DFT results

Calculations on C on N's site next to C on N's site in h-BN [P63/mmc] (at the measured lattice, charge -1, spin 1/2, about C2v symmetry, nucleus: N with 3 B at 1.43 to 1.46 Å, 2.53 Å from the atom with the most spin, mean of 2 alike) with HSE06 hybrid DFT yield a ¹⁴N principal hyperfine coupling constant (smallest in magnitude) of -0.22 MHz, a nitrogen-14 hyperfine interaction tensor eigenvalue with the middle absolute value of -0.57 MHz, a largest-magnitude principal value of the ¹⁴N hyperfine tensor of 2.99 MHz and a part of the ¹⁴N hyperfine constant a_iso due to core-electron spin polarization of -1.17 MHz.
With HSE06 hybrid DFT, we obtain for Ag replacing Ga in gallium mononitride (charge -1, spin 1/2, about C3v symmetry, nucleus: N with 3 Ga at 1.92 to 1.93 Å and 1 Ag at 2.14 Å, with the most spin) a ¹⁴N principal hyperfine coupling constant (smallest in magnitude) of 11.9 MHz, a nitrogen-14 hyperfine interaction tensor eigenvalue with the middle absolute value of 11.9 MHz, a largest-magnitude principal value of the ¹⁴N hyperfine tensor of 72.2 MHz and a part of the ¹⁴N hyperfine constant a_iso due to core-electron spin polarization of -20.4 MHz.
Calculations on the H-N pair (H_i–N_O) in theta-aluminum(III) oxide (charge +1, spin 1/2, on the O site with 3 Al at a mean 1.79 Å, about C1 symmetry, nucleus: N with 3 Al at 1.82 to 1.91 Å, part of the defect and with the most spin) with HSE06 hybrid DFT (remark: this charge is never the stable one) yield a ¹⁴N principal hyperfine coupling constant (smallest in magnitude) of -15.3 MHz, a nitrogen-14 hyperfine interaction tensor eigenvalue with the middle absolute value of -15.6 MHz, a largest-magnitude principal value of the ¹⁴N hyperfine tensor of 104 MHz and a part of the ¹⁴N hyperfine constant a_iso due to core-electron spin polarization of -39.3 MHz.
Calculations on the Hf-C pair (Hf_Si–C_Si) in β-trisilicon tetranitride [P63/m] (charge -3, spin 1/2, about C1 symmetry, nucleus: N with 3 Si at 1.69 to 1.81 Å, 2.67 Å from the atom with the most spin) with HSE06 hybrid DFT yield a ¹⁴N principal hyperfine coupling constant (smallest in magnitude) of 12.2 MHz, a nitrogen-14 hyperfine interaction tensor eigenvalue with the middle absolute value of 12.2 MHz, a largest-magnitude principal value of the ¹⁴N hyperfine tensor of 16.3 MHz and a part of the ¹⁴N hyperfine constant a_iso due to core-electron spin polarization of -0.95 MHz.
Calculations on Ga on Hf's site next to N on O's site in HfZrO4 [Pc] (polar orthorhombic phase, Hf and Zr in alternate (001) planes, charge +3, spin 1/2, on the O site with 1 Hf and 2 Zr at a mean 2.11 Å, about C1 symmetry, nucleus: N with 2 O at 1.30 to 1.35 Å and 1 Ga at 1.93 Å, part of the defect and with the most spin) with HSE06 hybrid DFT yield a ¹⁴N principal hyperfine coupling constant (smallest in magnitude) of 10.6 MHz, a nitrogen-14 hyperfine interaction tensor eigenvalue with the middle absolute value of 11.9 MHz, a largest-magnitude principal value of the ¹⁴N hyperfine tensor of 110 MHz and a part of the ¹⁴N hyperfine constant a_iso due to core-electron spin polarization of -31.9 MHz.
With HSE06 hybrid DFT, we obtain for the N-Li pair (N_O–Li_Mg) in magnesium monoxide (charge -1, spin 1/2, about C4v symmetry, nucleus: N with 5 Mg at 2.10 to 2.14 Å and 1 Li at 2.23 Å, part of the defect and with the most spin) a ¹⁴N principal hyperfine coupling constant (smallest in magnitude) of -22.1 MHz, a nitrogen-14 hyperfine interaction tensor eigenvalue with the middle absolute value of -22.1 MHz, a largest-magnitude principal value of the ¹⁴N hyperfine tensor of 86.8 MHz and a part of the ¹⁴N hyperfine constant a_iso due to core-electron spin polarization of -35.2 MHz.
Calculations on the Mg-Mg pair (Mg_Al–Mg_Al) in aluminium nitride (charge +1, spin 3/2, about C1 symmetry, nucleus: N with 3 Al at 1.86 to 1.89 Å and 1 Mg at 2.01 Å, 3.18 Å from the atom with the most spin) with HSE06 hybrid DFT yield a ¹⁴N principal hyperfine coupling constant (smallest in magnitude) of -0.70 MHz, a nitrogen-14 hyperfine interaction tensor eigenvalue with the middle absolute value of -1.23 MHz, a largest-magnitude principal value of the ¹⁴N hyperfine tensor of 9.20 MHz and a part of the ¹⁴N hyperfine constant a_iso due to core-electron spin polarization of -3.61 MHz.